- Si–H bond-breaking reaction of the model silicon cluster Si(SiH3)2F-H with OH⁻ in water, 1 M etchant, 3 more waters treated explicitly, associative channel: ωB97M-V/C-PCM//B3LYP-D4 (remark: this method missed its lab check) Gibbs energy change ΔG for forming the prereaction complex from the separated reactants at 25 °C 35.0 kJ/mol, Gibbs energy of the addition intermediate at 25 °C measured from the isolated reactants -25.3 kJ/mol, G(TS2) − G(separated reactants) for Si–H cleavage with 2 H transfers at 25 °C 23.6 kJ/mol, ΔG of the product complex vs. separated reactants (25 °C) -98.1 kJ/mol
- wet-etch reaction in which aqueous F⁻ breaks the Si-Si bond of silicon modeled as a Si(OH)3-SiH3 cluster, 1 M etchant, 4 more waters treated explicitly, associative channel: PBE0-D3(BJ)/SMD//B3LYP-D4 (remark: this method missed its lab check) Gibbs energy change ΔG for forming the prereaction complex from the separated reactants at 25 °C 2.3 kJ/mol, ΔG‡(TS1) vs. separated reactants (Si–F formation, 25 °C) 43.9 kJ/mol, free-energy difference at 25 °C (first intermediate, an adduct, minus separated reactants) 25.5 kJ/mol, ΔG‡ of TS2 (Si–Si scission, 25 °C) measured from the separated reactants 45.7 kJ/mol, relative Gibbs energy ΔG of INT2 (bond cleaved, incoming group bound to the central atom, 25 °C, separated reactants as zero) 14.1 kJ/mol, G(TS3, H transfer) − G(isolated reactants) at 25 °C 14.1 kJ/mol
- combined attack of HF(aq) and H3O⁺(aq) that cleaves the Si–N bond in silicon nitride modeled as the cluster Si(NH2)F2-NH2, microsolvated by 3 additional H2O, c(preassociated etchant) = 1 mol/L, associative path: DLPNO-CCSD(T)/CBS//B3LYP-D4 plus ωB97M-V/SMD solvation (remark: this method missed its lab check) Gibbs energy change ΔG for forming the prereaction complex from the separated reactants at 25 °C 14.1 kJ/mol, free-energy difference at 25 °C (first intermediate, an adduct, minus separated reactants) -58.7 kJ/mol, Gibbs free energy of the second intermediate (adduct) relative to the separated reactants at 25 °C -63.3 kJ/mol, G_rel of the 3rd intermediate (adduct, T = 25 °C, zero at isolated reactants) -99.2 kJ/mol, G(TS3, Si-O forming) − G(separated reactants) at 25 °C -92.1 kJ/mol, ΔG of adduct intermediate IM4 with respect to the separate reactants at 25 °C -147.6 kJ/mol
- cleavage of the Ge–H bond in the SiGe cluster model Ge(SiH3)(OH)2-H by aqueous F⁻, 1 M etchant, 3 more waters treated explicitly, associative channel: LC-ωPBE-D3(BJ)/SMD//B3LYP-D4 (remark: this method missed its lab check) Gibbs energy change ΔG for forming the prereaction complex from the separated reactants at 25 °C 29.9 kJ/mol, ΔG‡(TS1) vs. separated reactants (Ge–F formation, 25 °C) 49.5 kJ/mol, free-energy difference at 25 °C (first intermediate, an adduct, minus separated reactants) 45.9 kJ/mol, relative Gibbs energy ΔG of INT2 (bond cleaved, incoming group bound to the central atom, 25 °C, separated reactants as zero) 143.9 kJ/mol, ΔG of the product complex vs. separated reactants (25 °C) 16.0 kJ/mol